DFT results

At the hybrid DFT (HSE06) level, the (100) ScCuSSe surface in C2/m, No. 12 (thickness t = 12.4 Å) shows an ionization energy of 5.2 eV.
At the optB88-vdW level, a neutral Mg vacancy (site 1 of 3) in Mg9LaY2 in C2/m, No. 12 (periodic cell with 36 atoms) shows a density of states within about 0.4 eV of the Fermi level of 0.886 states/eV per atom.